B20 RuGe | mBJ | calculated excess of the least direct gap over the band gap in mBJ: 0.12 eV
trigonal MnPdTeO6 (P-31c) | mBJ | calculated excess of the least direct gap over the band gap in mBJ: 0.04 eV
rhombohedral ZnInAsTe (R3m) | mBJ | calculated excess of the least direct gap over the band gap in mBJ: 0.00 eV
monoclinic Ag2HgGeTeSe3 (Cm) | mBJ | calculated excess of the least direct gap over the band gap in mBJ: 0.00 eV